DFT-HSE06 gives an N vacancy with added F near the interface of Si3N4 on Si(001) (3.7 Å into the amorphous Si3N4 from interface 1) (remark: one site in one model; shallow levels aren't counted) a charge state of lowest formation energy with EF at the silicon valence band edge of 2 e and a most stable charge state for a Fermi level at the Si conduction-band edge of 0.00 e.

HISS predicts that oxygen vacancy near the Si4O5N2/Si(001) interface (a-Si4O5N2 side of interface 1, d = 4.7 Å) (remark: one site in one model; shallow levels aren't counted; the defect moves or rebonds away from this site; its rebonding leaves an atom further out short of a bond) has a charge state of lowest formation energy with EF at the silicon valence band edge of 1 e and a most stable charge state for a Fermi level at the Si conduction-band edge of 0.00 e.

HISS predicts that H interstitial close to the Si(111)/SiO2 interface (amorphous SiO2 layer, 2.0 Å away from interface 1, bonded to 1 oxygen when the charge is +1 and to 1 silicon when it is -1) (remark: one site in one model; shallow levels aren't counted; its rebonding leaves an atom further out short of a bond; the defect moves or rebonds away from this site; its depth differs with its charge) has a charge state of lowest formation energy with EF at the silicon valence band edge of 1 e and a most stable charge state for a Fermi level at the Si conduction-band edge of -1 e.

TASK predicts that oxygen vacancy near the HfSiO4/Si(001) interface (defect 7.1 Å deep in amorphous HfSiO4 from its interface (no. 1) with the top surface of (001)-oriented Si, at a site with bonds to 2 Hf and 1 Si) (remark: one site in one model; shallow levels aren't counted; a nearby site is lower; a lower state of another sort isn't counted; a lower structure may be missing) has a charge state of lowest formation energy with EF at the silicon valence band edge of 2 e and a most stable charge state for a Fermi level at the Si conduction-band edge of 0.00 e.